Calculated properties

compound & symmetry & theory & result \\
\hline
Cu$_3$AgZn$_2$Sn$_2$S$_8$ & No. 1 & DFT (r2SCAN) & mean separation ⟨d⟩ between silver and its 4 closest neighbors 2.526 angstrom \\
Ag$_3$AuSn$_2$Ti$_2$Te$_8$ & No. 5 & DFT (r2SCAN) & mean separation ⟨d⟩ between silver and its 4 closest neighbors 2.817 angstrom; mean separation ⟨d⟩ between gold and its 4 closest neighbors 2.768 angstrom \\